the reaction CH2CHCH* → CH2CCH* + H* on Al-terminated Ni2Al3(10-11)
functional: optB88-vdW//rev-vdW-DF2
remark: the same calculation in rev-vdW-DF2 missed its lab check
activation barrier from the adsorbed reactant: 1.19 eV

AlHI₂ at Al-terminated ZrAl₃(110) (D0₂₃ phase)
functional: detailed balance with unit sticking on RPBE//rev-vdW-DF2
remark: the same calculation in rev-vdW-DF2 missed its lab check on binding energies
log10 of the desorption rate constant in s⁻¹ (200 °C): -0.6
log10 of the desorption rate constant in s⁻¹ (300 °C): 2.5
log10 of the desorption rate constant in s⁻¹ (400 °C): 4.7